DFT results

ωB97M-V/SMD//B3LYP-D4 gives the aqueous cleavage of the Si-O bond of SiH(OH)2-OSiH3 (a cluster model of hydrogen silsesquioxane) by OH⁻ (3 further explicit waters, etchant at 1 mol/L, associative path) (remark: this method missed its lab check) an overall free-energy barrier ΔG‡ (25 °C, largest climb from the reactants or any earlier minimum) of 51.5 kJ mol⁻¹, a log10 of the pseudo-first-order Eyring rate constant per bond in s⁻¹ at 25 °C and 1 mol/L etchant of 3.8 and a log_10 of the per-bond second-order Eyring rate constant (M⁻¹ s⁻¹) at 25 °C in the dilute limit of 6.4.

transition-state theory on HSE06-D3(BJ)//r²SCAN+rVV10 gives the reaction O-H* + GeMe4 → O-GeMe3* + CH4 (first ligand exchange) on α-cristobalite SiO2(101) with 4.9 single silanols per nm² (1.63 nm² cell) (remark: r2SCAN+rVV10 missed its lab check on barriers) a log10 reaction rate (s⁻¹ per free site, from the gas, 1 Torr, 100 °C) of -15.7, a log10 reaction rate (s⁻¹ per free site, from the gas, 1 Torr, 200 °C) of -12.2, a log10 reaction rate (s⁻¹ per free site, from the gas, 1 Torr, 300 °C) of -9.8, a log10 reaction rate (s⁻¹ per free site, from the gas, 1 Torr, 400 °C) of -8.2, a log10(k$_{f}$/s⁻¹) at 100 °C starting from the adsorbed pre-reaction complex of -11.2 and a log10(k$_{f}$/s⁻¹) at 200 °C starting from the adsorbed pre-reaction complex of -6.4.

PBEsol on rescaled r²SCAN geometries (VASP) predicts that calcium replacing silver at the intrinsic stacking fault on the (111) plane in silver (Ag) in Fm$\bar{3}$m (bulk site taken as the zero of energy) (remark: not checked against measurements) has a site energy at 1.2 Å from the fault center (hexagonal stacking) of -0.032 eV and a segregation energy in a cubic-stacked layer 3.6 Å from the fault centre of -0.011 eV.

HSE06 predicts that an O vacancy with 2 neighboring O replaced by 2 N, near the a-Al$_{2}$O$_{3}$/a-InGaZnO$_{4}$ interface (0.6 Å into the a-Al$_{2}$O$_{3}$ from interface 1) (remark: one site in one model; the defect moves or rebonds away from this site) has an integrated spin density in charge state +4 of 0.00 Bohr magnetons.